zinc-blende GaP (F-43m) / GGA-PBEsol / Voigt-Reuss-Hill Poisson ratio ν_VRH 0.240 / aggregate compressional wave velocity VP 6.114 km/s / transverse acoustic velocity vT in polycrystalline form 3.574 km/s / Debye temperature derived from elastic moduli 434.1 K [lab value: Poisson's ratio = 0.31 (single crystal), longitudinal speed of sound = 6.32 km/s (298 K), transverse speed of sound = 3.75 km/s, Debye temperature = 446 K (sphalerite)]
SnCuAg (R3m, no. 160) / GGA-PBEsol / electronic DOS in a window of about ±0.2 eV centered on the Fermi energy 0.331 states/eV per atom / avg. Fermi velocity vF 9.404 10⁵ m/s / Hill shear modulus 21.47 GPa / Hill Young's modulus EH 59.67 GPa / C11 103.9 GPa / C12 76.14 GPa